lead dibromide, two-dimensional (2D) nanosheet by PBE0@PBE -> conduction band minimum below the vacuum level 3.7 eV
In₃GaS₄, two-dimensional (2D) nanosheet, -0.5% biaxial strain in its plane by PBE+D3 (remark: doubtful) -> conduction band minimum below the vacuum level 4.2 eV
W₂Se₃S, two-dimensional (2D) nanosheet by PBEsol (remark: doubtful) -> conduction band minimum below the vacuum level 3.5 eV
hafnium(IV) sulfide, two-dimensional (2D) nanosheet, +2.25% biaxial strain in its plane by PBE -> conduction band minimum below the vacuum level 5.0 eV
In₂SeS, two-dimensional (2D) nanosheet, +2% uniaxial strain in its plane, at right angles to a shortest lattice vector by PBEsol+D3 -> conduction band minimum below the vacuum level 4.4 eV
CdP₂SnS₆, two-dimensional (2D) nanosheet by PBE -> conduction band minimum below the vacuum level 3.7 eV
SnTe2, sheet by HSEsol -> conduction band minimum below the vacuum level 5.4 eV
Hf₂TiSnS₈, two-dimensional (2D) nanosheet, +1.5% uniaxial strain in its plane, at right angles to a shortest lattice vector by PBEsol -> conduction band minimum below the vacuum level 5.8 eV
GST-124, two-dimensional (2D) nanosheet, -2% biaxial strain in its plane by rSCAN (remark: doubtful) -> conduction band minimum below the vacuum level 3.9 eV
Ga₂TeSe, two-dimensional (2D) nanosheet, +2% uniaxial strain along a shortest lattice vector by HSE06@PBE (remark: doubtful) -> conduction band minimum below the vacuum level 4.2 eV
PbPSe3, sheet, on the lattice of PbPTe3 by LDA -> conduction band minimum below the vacuum level 5.0 eV
BiGaSeTe₂, two-dimensional (2D) nanosheet, on the lattice of BiSbSeTe2 by PBE0@PBE -> conduction band minimum below the vacuum level 3.9 eV